First-principles data

When Si1 Sn1 (Cm) (+3% (001) biaxial strain, out-of-plane dimension fixed) is calculated with PBEsol, the mean in-plane stress σ∥ (positive = tensile) is 3.783 GPa.

We ran r²SCAN on SnWO5 (Pmn21) (-4.5% biaxial strain in the (010) plane) and found that its mean in-plane stress σ∥ (positive = tensile) is -21.96 GPa.

When Ga3AlAs4 (Pm) (-2% biaxial strain in the (001) plane) is calculated with PBEsol, the mean in-plane stress σ∥ (positive = tensile) is -3.519 GPa.

When Al1 Cu2 Ni1 (P2/m) (+1% isotropic strain within the (001) plane) is calculated with PBE (remark: doubtful), the mean in-plane stress σ∥ (positive = tensile) is 2.924 GPa.

We ran r²SCAN on Cd4 Te5 Zn1 (Imm2) (-3% (001) biaxial strain, out-of-plane dimension fixed) and found that its mean in-plane stress σ∥ (positive = tensile) is -3.116 GPa.

When Hf8 O13 (R3̄) (+1.6% (101̄0) biaxial strain, out-of-plane dimension fixed) is calculated with PBE, the mean in-plane stress σ∥ (positive = tensile) is 5.185 GPa.

When Ba3 O9 Ti2 Zr1 (P4/mmm) (-1.5% isotropic strain within the (100) plane) is calculated with PBEsol, the mean in-plane stress σ∥ (positive = tensile) is -5.845 GPa.

We ran r²SCAN on In1 O7 Sc1 Zn4 (P6₃/mmc) (+3% isotropic strain within the (0001) plane) and found that its mean in-plane stress σ∥ (positive = tensile) is 7.957 GPa.

We ran PBE on Al1 Ba1 H1 Si1 (P3m1) (-2.4% isotropic strain within the (0001) plane) and found that its mean in-plane stress σ∥ (positive = tensile) is -3.710 GPa.

When pyrochlore Cd₂Ta₂O₇ (-3% isotropic strain within the (001) plane) is calculated with PBEsol, the mean in-plane stress σ∥ (positive = tensile) is -9.516 GPa.

We ran LDA on O10 Ta3 V1 (Pm) (+3.6% isotropic strain within the (001) plane) and found that its mean in-plane stress σ∥ (positive = tensile) is 9.554 GPa.

When cubic Y₂O₃ (+2.4% isotropic strain within the (001) plane) is calculated with r²SCAN, the mean in-plane stress σ∥ (positive = tensile) is 4.967 GPa.

When B2 Co1 Ni1 (Amm2) (+1.5% isotropic strain within the (001) plane) is calculated with PBEsol (remark: doubtful), the mean in-plane stress σ∥ (positive = tensile) is 7.127 GPa.

When Ga1 O3 Sc1 (R3c) (-2% isotropic strain within the (0001) plane) is calculated with PBE, the mean in-plane stress σ∥ (positive = tensile) is -7.777 GPa.

We ran PBEsol on Ge1 Si1 (Cc) (-3% (010) biaxial strain, out-of-plane dimension fixed) and found that its mean in-plane stress σ∥ (positive = tensile) is -6.895 GPa.

When Ba1 Ge2 Mg1 O8 Sr2 (P3̄m1) (-4.5% (0001) biaxial strain, out-of-plane dimension fixed) is calculated with PBE, the mean in-plane stress σ∥ (positive = tensile) is -11.60 GPa.